When CsKAg2TiTe4 [Pma2] is calculated with PBEsol (remark: doubtful), the hole mass (harmonic mean over directions) is 0.435 m_e. We ran PBEsol on Ag2TlInI4 [I422] and found that its hole mass (harmonic mean over directions) is 0.401 m_e, its shear modulus (Hill average) is 9.13 GPa, its Young's modulus (Hill average) is 24.26 GPa, its highest zone-centre vibration of the computed cell is 137.7 cm⁻¹, its energy of mixing from AgTlI2 and AgInI2 in the I4/mcm structure is 0.457 meV/atom and its Poisson's ratio (Hill average) is 0.329. When GeSiP2 [Cm] is calculated with PBE+D3, the hole mass (harmonic mean over directions) is 0.322 m_e. We ran PBE+D3(BJ) on an isolated sheet of ZnCd3Se4 [I-42m] (5L) and found that its hole mass (harmonic mean over directions) is 0.276 m_e. When Mg4ZnO5 [Immm] is calculated with LDA (remark: doubtful), the hole mass (harmonic mean over directions) is 2.181 m_e. When BiSbNb2Cl16 [C2] is calculated with optB86b-vdW, the hole mass (harmonic mean over directions) is 1.932 m_e. When Cs2Rb2WSeO6 [P3] is calculated with PBE, the hole mass (harmonic mean over directions) is 1.030 m_e. We ran PBEsol on SiGeN2O [Cc] (remark: doubtful) and found that its hole mass (harmonic mean over directions) is 4.954 m_e. We ran PBE+D3(BJ) on Hf2Se3S [Cm] and found that its hole mass (harmonic mean over directions) is 0.315 m_e. When Y2AlInN4 [Pmm2] is calculated with PBE (remark: doubtful), the hole mass (harmonic mean over directions) is 0.550 m_e. When In2Ga4ScAlO12 [P1] is calculated with r²SCAN (remark: doubtful), the hole mass (harmonic mean over directions) is 3.464 m_e. When RbAlHf2S5O [Amm2] is calculated with LDA, the hole mass (harmonic mean over directions) is 0.783 m_e. We ran RPBE on SnHfSiO6 [P2] (remark: doubtful) and found that its hole mass (harmonic mean over directions) is 4.029 m_e. When Al4As3P [P-43m] is calculated with LDA, the hole mass (harmonic mean over directions) is 0.243 m_e. When La3Y3Nb2O14 [C2] is calculated with WC, the hole mass (harmonic mean over directions) is 1.706 m_e. We ran LDA on TiGe2O6 [C2] (remark: doubtful) and found that its hole mass (harmonic mean over directions) is 3.949 m_e.